Relaxed structures from a DFT study of randomly placed Ru atoms on Al sites in RuAl (Pm-3m); 2.8 per 100 lattice sites, or 6% of the Al sites, begun with parallel moments

They can include metastable forms, forms that only their symmetry keeps from distorting, and reference structures, such as a clean host or a free molecule. Many lattices were held, and may come from another functional. Learned potentials proposed many of the starting structures, and made any amorphous part.

A periodic cell (100 Al and 112 Ru atoms, net moment 8.1 μB), relaxed in PBEsol with the lattice free:
212
Lattice="-0.0016 -11.9077 5.9652 2.9793 -5.9561 -11.9356 14.904 2.9801 2.9847" pbc="T T T"
Ru 2.98 -5.946 -11.914
Al 4.469 -7.453 -10.446
Ru 2.961 -8.94 -8.964
Ru 2.967 -5.944 -8.961
Ru 5.977 -5.946 -8.961
Ru 8.92 -5.938 -8.969
Ru 11.939 -5.947 -8.979
Ru 5.957 -8.946 -8.933
Al 4.465 -13.4 -7.467
Al 4.43 -10.454 -7.493
Al 7.461 -10.448 -7.47
Ru 4.438 -7.406 -7.526
Al 7.445 -7.436 -7.463
Al 10.457 -7.388 -7.502
Al 13.413 -7.448 -7.454
Al 4.477 -4.46 -7.465
Al 7.461 -4.464 -7.455
Ru 10.431 -4.461 -7.463
Al 13.413 -4.467 -7.457
Al 16.382 -4.463 -7.468
Ru 2.983 -14.88 -5.97
Ru 5.961 -14.862 -5.972
Ru 2.979 -11.908 -5.963
Ru 5.966 -11.858 -5.955
Ru 8.934 -11.871 -5.952
Ru 11.924 -11.921 -5.968
Ru 2.998 -8.932 -5.979
Ru 5.913 -8.943 -6.017
Ru 9.002 -8.934 -6.02
Ru 11.886 -8.916 -5.972
Ru 14.898 -8.937 -5.966
Ru 5.979 -5.993 -5.956
Ru 11.926 -5.951 -5.968
Ru 14.908 -5.964 -5.972
Ru 2.982 -5.946 -5.968
Ru 2.975 -2.988 -5.969
Ru 5.967 -2.994 -5.971
Ru 8.937 -2.98 -5.971
Ru 11.934 -2.979 -5.964
Ru 14.903 -2.976 -5.957
Ru 8.912 -5.987 -5.95
Al 4.472 -16.354 -4.481
Al 10.428 -16.362 -4.478
Al 7.454 -16.338 -4.494
Al 4.479 -13.388 -4.47
Al 10.424 -13.373 -4.474
Al 13.438 -13.365 -4.476
Al 7.422 -13.346 -4.475
Al 4.453 -10.431 -4.472
Al 10.452 -10.439 -4.473
Al 13.399 -10.408 -4.479
Al 16.399 -10.416 -4.479
Ru 7.463 -10.223 -4.465
Ru 7.456 -7.659 -4.456
Al 13.426 -7.458 -4.456
Al 4.462 -7.434 -4.489
Al 10.436 -7.423 -4.471
Al 16.386 -7.448 -4.468
Al 4.48 -4.468 -4.479
Al 7.455 -4.464 -4.455
Al 10.417 -4.47 -4.482
Al 13.413 -4.484 -4.483
Al 16.394 -4.47 -4.476
Al 10.449 -1.504 -4.481
Al 13.427 -1.477 -4.458
Al 16.384 -1.479 -4.473
Ru 1.459 -4.44 -4.447
Ru 2.979 -14.893 -2.983
Ru 5.971 -14.878 -2.987
Ru 8.937 -14.858 -2.995
Ru 11.924 -14.884 -2.992
Ru 14.885 -14.877 -2.98
Ru 2.981 -11.915 -2.982
Ru 5.968 -11.857 -2.988
Ru 8.929 -11.871 -2.992
Ru 11.926 -11.922 -2.981
Ru 14.9 -11.892 -2.988
Ru 3.009 -8.918 -2.982
Ru 11.889 -8.928 -2.968
Ru 14.903 -8.937 -2.977
Ru 5.962 -5.999 -3.006
Ru 8.929 -5.987 -2.997
Ru 2.986 -5.939 -2.989
Ru 11.918 -5.943 -2.994
Ru 14.919 -5.947 -2.978
Ru 2.987 -2.968 -2.98
Ru 5.943 -2.97 -2.979
Ru 8.941 -2.966 -2.993
Ru 11.933 -2.982 -2.997
Ru 14.91 -2.974 -2.981
Ru 5.904 -8.931 -2.92
Ru 9.01 -8.936 -2.912
Al 4.481 -13.395 -1.501
Al 7.441 -13.382 -1.499
Al 10.436 -13.403 -1.49
Al 13.421 -13.39 -1.489
Al 16.366 -13.372 -1.51
Al 1.488 -10.417 -1.5
Al 7.457 -10.435 -1.469
Al 13.406 -10.418 -1.493
Al 16.396 -10.418 -1.486
Al 1.496 -7.449 -1.495
Al 7.452 -7.421 -1.482
Al 10.465 -7.386 -1.455
Al 13.419 -7.432 -1.498
Al 16.387 -7.446 -1.473
Al 1.483 -4.453 -1.498
Al 4.476 -4.457 -1.485
Al 7.453 -4.465 -1.514
Al 13.417 -4.467 -1.505
Al 16.399 -4.458 -1.487
Al 10.431 -4.447 -1.491
Al 1.491 -1.473 -1.477
Al 4.478 -1.477 -1.463
Al 7.45 -1.478 -1.492
Al 10.441 -1.494 -1.491
Al 13.408 -1.481 -1.498
Al 4.427 -10.454 -1.448
Al 10.467 -10.468 -1.445
Al 4.441 -7.412 -1.437
Ru 2.963 -11.928 0.005
Ru 5.954 -11.913 0.005
Ru 8.94 -11.932 0.014
Ru 11.938 -11.929 0.012
Ru 14.895 -11.896 0.009
Ru 2.963 -8.932 0.01
Ru 5.955 -8.926 -0.019
Ru 8.95 -8.925 -0.019
Ru 11.93 -8.919 -0.006
Ru 14.897 -8.927 0.002
Ru 2.962 -5.934 -0.004
Ru 5.972 -5.938 -0.008
Ru 8.937 -5.931 -0.006
Ru 11.938 -5.932 0.004
Ru 14.905 -5.936 0.005
Ru 2.979 -2.985 0.001
Ru 5.971 -2.972 0.002
Ru 8.938 -2.961 -0.001
Ru 11.945 -2.985 -0.003
Ru 14.89 -2.977 0.012
Ru 2.99 0.006 0.023
Ru 5.961 0.01 0.016
Ru 8.946 -0.003 0.017
Ru 11.928 0.008 0.001
Ru 14.886 0.018 0.012
Al 1.482 -13.399 1.495
Al 4.463 -13.414 1.465
Al 7.427 -13.393 1.499
Al 1.489 -10.427 1.499
Al 4.463 -10.419 1.481
Al 7.448 -10.417 1.487
Al 10.434 -10.418 1.475
Al 13.389 -10.396 1.483
Al 16.392 -10.415 1.483
Al 1.486 -7.438 1.494
Al 4.457 -7.421 1.468
Al 7.452 -7.441 1.476
Al 10.448 -7.424 1.462
Al 13.414 -7.434 1.494
Al 1.48 -4.467 1.491
Al 4.49 -4.473 1.482
Al 7.45 -4.455 1.503
Al 10.429 -4.457 1.486
Al 13.404 -4.483 1.519
Al 4.458 -1.526 1.488
Al 7.442 -1.497 1.503
Al 10.466 -1.515 1.483
Al 13.401 -1.482 1.504
Al 10.449 1.496 1.488
Al 13.395 1.514 1.521
Ru 2.997 -11.922 2.983
Ru 5.945 -11.903 2.983
Ru 8.946 -11.906 2.98
Ru 11.912 -11.899 2.981
Ru 14.891 -11.89 2.98
Ru 2.989 -8.926 2.979
Ru 5.952 -8.924 2.977
Ru 8.946 -8.927 2.971
Ru 11.903 -8.917 2.98
Ru 14.898 -8.935 2.977
Ru 5.964 -5.975 2.982
Ru 8.959 -5.972 2.965
Ru 11.917 -5.952 2.994
Ru 14.907 -5.958 2.992
Ru 2.98 -5.949 2.98
Ru 5.957 -2.975 3.018
Ru 8.951 -2.965 2.98
Ru 11.918 -2.989 2.991
Ru 14.904 -2.978 2.966
Ru 11.908 0.001 2.987
Ru 14.896 0.006 2.982
Al 7.492 -4.507 4.434
Al 1.496 -10.425 4.477
Al 4.47 -10.407 4.485
Ru 7.454 -10.414 4.467
Al 10.422 -10.416 4.481
Al 13.399 -10.401 4.472
Al 7.458 -7.45 4.471
Al 4.463 -7.422 4.483
Al 10.434 -7.439 4.48
Al 13.413 -7.448 4.475
Al 10.417 -4.461 4.483
Al 13.418 -4.466 4.473
Al 13.396 -1.505 4.451
Ru 5.958 -8.901 5.976
Ru 8.945 -8.921 5.983
Ru 11.913 -8.921 5.968
Ru 14.898 -8.937 5.974
Ru 14.905 -5.958 5.967
Ru 11.929 -5.943 5.962
Ru 14.89 -2.972 5.955
Al 13.413 -7.44 7.466

A periodic cell (100 Al and 112 Ru atoms, net moment 8 μB), relaxed in PBEsol with the lattice free:
212
Lattice="-2.9769 5.9674 -11.9297 2.9765 -11.9337 -5.9642 -14.879 -2.9822 -0.0007" pbc="T T T"
Al -13.391 -7.459 -16.399
Al -10.43 -7.462 -16.4
Al -7.441 -7.456 -16.395
Al -4.46 -7.462 -16.391
Al -7.44 -4.463 -16.412
Al -4.451 -4.451 -16.415
Ru -1.487 -4.47 -16.388
Ru -11.903 -8.965 -14.913
Ru -8.938 -8.961 -14.913
Ru -11.9 -5.957 -14.912
Ru -8.936 -5.956 -14.914
Ru -5.949 -5.962 -14.907
Ru -2.991 -5.958 -14.877
Ru 0.01 -5.967 -14.901
Ru -14.856 -5.944 -14.912
Ru -14.877 -2.989 -14.908
Ru -11.901 -2.971 -14.912
Ru -8.934 -2.987 -14.919
Ru -5.954 -2.97 -14.926
Ru -2.978 -2.963 -14.915
Al -1.45 -4.436 -13.458
Al -13.386 -10.443 -13.391
Al -10.424 -10.449 -13.414
Al -13.371 -7.458 -13.419
Al -10.414 -7.459 -13.42
Ru -7.447 -7.458 -13.426
Al -4.5 -7.474 -13.41
Al -1.474 -7.472 -13.422
Al -13.369 -4.451 -13.4
Al -10.42 -4.463 -13.414
Al -7.441 -4.463 -13.427
Al -4.509 -4.427 -13.45
Al -16.373 -1.497 -13.42
Al -13.392 -1.494 -13.416
Al -10.406 -1.497 -13.412
Al -7.442 -1.491 -13.419
Al -4.484 -1.482 -13.397
Al -1.487 -1.485 -13.409
Al -7.441 1.491 -13.417
Al -4.465 1.497 -13.413
Ru -2.981 -9.026 -11.972
Ru -2.982 -5.909 -11.995
Ru -11.9 -8.961 -11.917
Ru -8.924 -8.958 -11.922
Ru -5.921 -8.95 -11.905
Ru -0.029 -8.935 -11.911
Ru -14.864 -5.966 -11.944
Ru -11.893 -5.969 -11.929
Ru -8.912 -5.966 -11.934
Ru -5.917 -5.977 -11.913
Ru -0.041 -5.976 -11.924
Ru -14.884 -2.98 -11.913
Ru -11.904 -2.97 -11.915
Ru -8.928 -2.991 -11.916
Ru -5.963 -2.992 -11.913
Ru -2.979 -3.007 -11.949
Ru -14.885 0.001 -11.934
Ru -11.902 0.004 -11.931
Ru -8.925 0.003 -11.925
Ru -5.949 0.005 -11.915
Ru -2.976 0.003 -11.928
Ru -14.89 2.989 -11.942
Ru -11.913 2.996 -11.931
Ru -8.919 2.993 -11.924
Ru -5.953 3.003 -11.933
Ru -2.973 3.003 -11.938
Al -1.503 -1.521 -10.455
Al -16.371 1.504 -10.456
Al -13.411 1.486 -10.465
Al -10.419 1.521 -10.477
Al -7.421 1.495 -10.453
Al -10.434 -10.451 -10.41
Al -4.472 -10.466 -10.414
Al -13.422 -10.427 -10.424
Al -7.439 -10.413 -10.397
Al -13.398 -7.459 -10.443
Al -10.418 -7.453 -10.434
Al -7.422 -7.453 -10.436
Ru -4.253 -7.455 -10.437
Ru -1.69 -7.455 -10.441
Al -13.391 -4.479 -10.445
Al -10.425 -4.49 -10.448
Al -7.434 -4.479 -10.431
Al -4.457 -4.459 -10.44
Al -1.469 -4.455 -10.439
Al -13.395 -1.478 -10.432
Al -10.416 -1.484 -10.448
Al -7.444 -1.491 -10.433
Al -4.455 -1.499 -10.443
Al -4.448 1.52 -10.445
Al -1.496 1.5 -10.443
Al -4.466 4.474 -10.422
Ru -8.929 -11.936 -8.951
Ru -5.906 -8.931 -8.96
Ru -8.915 -5.957 -8.954
Ru -5.91 -5.965 -8.968
Ru -0.038 -5.966 -8.96
Ru -14.885 -2.984 -8.953
Ru -11.897 -2.978 -8.953
Ru -11.898 0.021 -8.954
Ru -8.948 0.011 -8.967
Ru -5.945 -0.008 -8.959
Ru -2.964 -0.011 -8.963
Ru -11.924 -11.937 -8.94
Ru -5.963 -11.934 -8.945
Ru -2.975 -9.005 -8.89
Ru -11.919 -8.938 -8.948
Ru -8.923 -8.937 -8.95
Ru -0.035 -8.931 -8.944
Ru -14.87 -5.956 -8.945
Ru -11.907 -5.957 -8.947
Ru -2.973 -5.906 -8.892
Ru -8.939 -2.979 -8.947
Ru -5.957 -2.98 -8.939
Ru -2.983 -3.011 -8.938
Ru -14.885 0.004 -8.945
Ru -8.936 2.974 -8.95
Ru -5.962 2.981 -8.919
Ru -2.951 3.001 -8.945
Al -10.419 -13.425 -7.465
Al -13.394 -10.429 -7.469
Al -10.409 -10.427 -7.482
Al -7.447 -10.442 -7.454
Al -7.43 -7.453 -7.464
Al -10.42 -7.447 -7.464
Al -1.481 -7.444 -7.462
Al -13.387 -4.463 -7.455
Al -10.416 -4.485 -7.462
Al -7.447 -4.465 -7.453
Ru -13.386 -1.493 -7.452
Al -10.42 -1.483 -7.459
Al -4.461 -1.487 -7.455
Al -1.493 -1.5 -7.46
Al -7.473 1.45 -7.495
Al -10.421 1.508 -7.459
Al -4.418 1.47 -7.499
Al -1.485 1.485 -7.458
Al -4.499 -10.488 -7.418
Al -1.451 -10.477 -7.422
Al 1.493 -10.446 -7.445
Al -13.385 -7.452 -7.445
Al -4.485 -7.449 -7.449
Al -4.497 -4.443 -7.421
Al -1.448 -4.431 -7.419
Ru -7.448 -1.486 -7.445
Ru -11.898 -11.926 -5.963
Ru -8.946 -11.931 -5.972
Ru -11.9 -8.956 -5.966
Ru -8.935 -8.938 -5.975
Ru -5.956 -8.946 -5.973
Ru -2.973 -8.948 -6.005
Ru 0.01 -8.94 -5.972
Ru -11.9 -5.956 -5.961
Ru -8.931 -5.961 -5.966
Ru -5.956 -5.956 -5.963
Ru -2.974 -5.963 -5.993
Ru 0.006 -5.971 -5.967
Ru -14.883 -2.984 -5.96
Ru -11.886 -2.987 -5.956
Ru -8.947 -2.983 -5.959
Ru -5.958 -2.971 -5.951
Ru -2.985 -2.977 -5.952
Ru -14.894 -0.001 -5.959
Ru -11.898 0.017 -5.96
Ru -8.949 0.022 -5.961
Ru -5.944 0.033 -5.973
Ru -2.968 0.002 -5.965
Ru -5.966 -11.945 -5.943
Ru -2.961 -11.94 -5.943
Ru 0.009 -11.943 -5.946
Ru 0.008 -2.961 -5.947
Al -10.403 -10.427 -4.476
Al -7.461 -10.425 -4.496
Al -13.391 -7.46 -4.475
Al -10.417 -7.457 -4.473
Al -7.44 -7.454 -4.485
Al -4.462 -7.457 -4.479
Al -1.496 -7.453 -4.482
Al 1.491 -7.455 -4.471
Al -13.386 -4.475 -4.461
Al -7.445 -4.479 -4.471
Al -4.446 -4.493 -4.462
Al -1.487 -4.481 -4.477
Al -13.395 -1.486 -4.479
Al -10.416 -1.484 -4.462
Al -7.441 -1.475 -4.478
Al -4.459 -1.481 -4.468
Al -1.507 -1.499 -4.457
Al -4.423 1.493 -4.456
Al -1.506 1.499 -4.471
Al -10.409 -4.504 -4.438
Ru -11.904 -5.978 -2.976
Ru -8.916 -5.974 -2.97
Ru -5.955 -5.969 -2.98
Ru -2.972 -5.968 -2.98
Ru -0.007 -5.976 -2.977
Ru -14.882 -2.981 -2.991
Ru -11.9 -2.979 -2.994
Ru -8.92 -2.979 -2.988
Ru -5.951 -2.986 -2.999
Ru -2.976 -2.987 -2.979
Ru -0.001 -2.991 -2.985
Ru -5.944 0.027 -2.984
Ru -2.968 -0.002 -2.967
Al -13.38 -4.478 -1.513
Al -10.414 -4.472 -1.495
Al -7.433 -4.461 -1.487
Al -10.42 -1.488 -1.494
Al -7.432 -1.483 -1.496
Al -4.481 -1.498 -1.508
Al -1.483 -1.493 -1.497
Ru 0 -0.002 -0.001

A periodic cell (100 Al and 112 Ru atoms, net moment 12.4 μB), relaxed in PBEsol with the lattice free:
212
Lattice="0.0004 -5.9552 11.9181 -8.9452 8.9421 5.9634 -11.9268 -8.9405 -2.9838" pbc="T T T"
Ru -11.923 -8.942 -2.974
Al -10.448 -7.453 -1.484
Al -13.419 -7.445 -1.49
Ru -11.935 -8.935 0.014
Ru -14.912 -5.954 0
Ru -11.928 -5.963 0.008
Ru -8.946 -5.963 -0.002
Ru -8.949 -2.971 0.001
Ru -5.953 -2.971 -0.001
Al -10.431 -7.451 1.493
Al -13.425 -7.439 1.489
Al -16.401 -4.459 1.491
Al -13.422 -4.464 1.49
Al -10.44 -4.466 1.496
Al -7.456 -4.469 1.489
Al -4.461 -4.468 1.5
Al -13.411 -1.487 1.488
Al -10.454 -1.463 1.506
Al -7.464 -1.477 1.496
Al -4.449 -1.468 1.513
Al -1.49 -1.485 1.498
Al -4.471 1.494 1.489
Ru -11.932 -8.932 2.98
Ru -8.949 -8.938 2.985
Ru -14.923 -5.962 2.981
Ru -11.933 -5.967 2.981
Ru -8.946 -5.954 2.972
Ru -5.961 -5.964 2.965
Ru -17.9 -2.956 2.98
Ru -14.908 -2.958 2.977
Ru -11.934 -2.974 2.978
Ru -8.943 -2.963 2.97
Ru -5.962 -2.963 2.956
Ru -2.974 -2.974 2.989
Ru -17.893 0 2.987
Ru -14.902 0.009 2.979
Ru -11.938 0.013 2.993
Ru -8.945 0.01 2.998
Ru -5.968 0.005 2.979
Ru -2.979 0.01 2.999
Ru -8.948 2.984 2.979
Ru -5.966 2.99 2.978
Ru -13.423 -10.447 4.448
Al -10.448 -10.436 4.425
Al -13.44 -4.474 4.442
Al -7.436 -4.475 4.437
Al -4.481 -4.466 4.425
Al -10.437 -4.439 4.423
Al -13.42 -7.447 4.476
Al -10.427 -7.435 4.457
Al -7.461 -7.446 4.474
Al -16.411 -4.438 4.451
Al -19.402 -1.495 4.494
Al -16.391 -1.491 4.485
Al -13.406 -1.499 4.483
Al -10.437 -1.489 4.472
Al -7.448 -1.495 4.469
Al -4.479 -1.485 4.467
Al -1.492 -1.486 4.478
Al -16.399 1.502 4.465
Al -13.423 1.505 4.461
Al -10.44 1.502 4.466
Al -7.44 1.511 4.461
Al -4.49 1.51 4.457
Al -13.392 4.47 4.493
Al -10.438 4.471 4.473
Al -7.459 4.478 4.473
Ru -11.918 -11.913 5.949
Ru -11.921 -5.938 5.949
Ru -8.957 -5.925 5.945
Ru -5.964 -2.994 5.946
Ru -14.913 -8.935 5.953
Ru -11.913 -8.932 5.951
Ru -8.971 -8.94 5.962
Ru -14.921 -5.962 5.957
Ru -5.961 -5.949 5.956
Ru -17.89 -2.968 5.963
Ru -14.9 -2.985 5.96
Ru -11.932 -2.991 5.955
Ru -8.938 -2.986 5.953
Ru -2.989 -2.983 5.954
Ru -17.887 0.007 5.954
Ru -14.897 0.013 5.951
Ru -11.925 0.004 5.959
Ru -8.938 0.007 5.957
Ru -5.967 0.005 5.953
Ru -2.993 0.005 5.965
Ru -14.899 2.986 5.965
Ru -11.931 2.971 5.969
Ru -8.942 2.978 5.965
Ru -5.967 2.994 5.962
Ru -11.93 5.968 5.973
Ru -8.951 5.964 5.966
Al -13.411 -10.417 7.439
Al -10.447 -10.433 7.446
Al -10.433 -7.414 7.445
Ru -7.469 -7.43 7.427
Al -4.454 -7.432 7.433
Al -16.396 -4.452 7.449
Al -10.435 -4.446 7.446
Al -19.377 -1.481 7.448
Al -13.422 -1.484 7.45
Al -4.493 -1.503 7.439
Al -10.432 1.491 7.446
Al -4.484 1.492 7.444
Al -16.409 -7.436 7.464
Ru -13.416 -7.422 7.461
Al -13.43 -4.472 7.453
Al -7.449 -4.474 7.453
Al -4.479 -4.461 7.453
Al -1.489 -4.466 7.458
Al -16.392 -1.484 7.46
Ru -10.427 -1.488 7.452
Al -7.451 -1.488 7.451
Al -16.399 1.482 7.459
Al -13.412 1.475 7.467
Al -7.441 1.495 7.455
Al -10.436 4.473 7.455
Al -7.457 4.477 7.456
Ru -11.915 -11.916 8.93
Ru -8.951 -11.913 8.934
Ru -14.913 -8.94 8.926
Ru -11.902 -8.935 8.923
Ru -8.964 -8.942 8.941
Ru -5.956 -8.943 8.937
Ru -5.957 -5.969 8.936
Ru -11.914 -5.929 8.942
Ru -8.956 -5.94 8.945
Ru -2.99 -5.936 8.945
Ru -17.896 -2.98 8.939
Ru -11.924 -2.986 8.94
Ru -8.937 -2.989 8.949
Ru -5.966 -2.994 8.948
Ru -2.987 -2.97 8.94
Ru -11.922 0.008 8.941
Ru -8.936 0.01 8.945
Ru -5.957 0.008 8.944
Ru -11.92 2.97 8.942
Ru -8.94 2.969 8.941
Ru -5.943 2.988 8.935
Ru -14.915 -5.954 8.957
Ru -17.875 -5.947 8.96
Ru -14.903 -2.987 8.958
Ru -14.901 0.004 8.957
Ru -8.947 5.958 8.958
Al -13.415 -10.427 10.431
Al -16.402 -7.455 10.427
Al -13.395 -7.466 10.401
Al -10.438 -7.438 10.436
Al -7.457 -7.447 10.412
Al -4.46 -7.441 10.426
Al -19.382 -4.466 10.427
Al -13.422 -4.474 10.448
Al -1.489 -4.468 10.437
Al -16.398 -1.484 10.426
Al -13.403 -1.484 10.408
Al -10.433 -1.486 10.427
Al -7.442 -1.485 10.431
Al -4.485 -1.49 10.427
Al -13.425 1.512 10.445
Al -10.438 1.505 10.447
Al -10.436 4.462 10.421
Al -7.429 4.453 10.418
Al -10.448 -10.438 10.462
Ru -7.451 -10.42 10.461
Al -7.435 -4.481 10.455
Al -4.477 -4.465 10.466
Al -16.417 -4.437 10.459
Al -10.431 -4.444 10.477
Al -7.432 1.514 10.452
Ru -14.906 -8.926 11.905
Ru -11.919 -8.932 11.917
Ru -17.896 -5.97 11.913
Ru -14.907 -5.966 11.902
Ru -11.933 -5.961 11.908
Ru -8.946 -5.966 11.919
Ru -5.957 -5.975 11.921
Ru -2.978 -5.953 11.924
Ru -17.911 -2.962 11.931
Ru -14.905 -2.962 11.932
Ru -11.932 -2.965 11.912
Ru -8.935 -2.968 11.92
Ru -5.966 -2.971 11.93
Ru -2.978 -2.963 11.913
Ru -14.906 0.002 11.933
Ru -11.929 0.008 11.908
Ru -8.946 0.005 11.905
Ru -5.955 -0.002 11.928
Ru -11.936 3.013 11.921
Ru -8.946 2.999 11.92
Ru -8.945 5.952 11.907
Al -16.393 -7.442 13.409
Al -19.381 -4.492 13.408
Ru -16.397 -4.486 13.393
Al -13.406 -4.472 13.388
Al -10.435 -4.462 13.402
Al -7.457 -4.467 13.403
Al -16.407 -1.478 13.415
Al -13.397 -1.48 13.406
Al -10.438 -1.479 13.413
Al -7.458 -1.478 13.411
Al -4.477 -1.492 13.424
Al -10.44 1.495 13.413
Al -7.479 1.48 13.39
Ru -14.905 -2.958 14.897
Ru -11.935 -2.976 14.894
Ru -11.939 0.011 14.901
Ru -8.948 0.007 14.905
Ru -5.968 0.018 14.904
Ru -8.941 2.988 14.899
Al -10.439 1.504 16.386
Al -7.466 1.497 16.392
